Calculated properties

Mg2GeSiP4 in I-4 was studied in SCAN (remark: doubtful: it includes the strain energy of another functional's geometry), where its energy of formation equals -0.46 eV per atom.
Within HSE06, MgScNO in Pbcm (at 4.5 GPa) is found to have a longest distance from N to its first shell of neighbours of 2.178 Å and a change in volume of -2.801 %.
C16H12N2O8PtS4 in P-1 (at 6 GPa) was studied in r2SCAN+D3(BJ) (remark: without LO-TO splitting), where its top optical phonon equals 3283 cm⁻¹.
Mo2Ru3 in P3m1 (+1.5% uniaxial strain along [0001]) was studied in r²SCAN, where its computed band gap equals 0.00 eV.